{"compound": "In3CuAl3Ge2", "space_group": "P-62m", "method": "PBEsol+D3(BJ)", "ΔE_f [eV atom⁻¹]": 0.03}
{"compound": "KNaTl2O2", "space_group": "Cm", "method": "HSE06", "ΔE_f [eV atom⁻¹]": -0.90}
{"compound": "YRu4As10P2", "space_group": "P1", "method": "SevenNet-l3i5 (machine-learned potential)", "ΔE_f [eV atom⁻¹]": -0.49}
{"compound": "IrAsTe", "space_group": "P213", "method": "r2SCAN", "ΔE_f [eV atom⁻¹]": -0.52}